Computed values

crystal; space group; theory; remark; electron effective mass [electron masses]
LuLaO3; Pmn2_1, no. 31; DFT (PBEsol); -; 0.67
Mg2Zn4S3Te3; P3m1; SG4; -; 0.15
Sr3Se2Te; P-3m1; DFT (PBEsol); -; 0.36
RhLiSe2; P-3m1, no. 164; MS2; doubtful; 0.54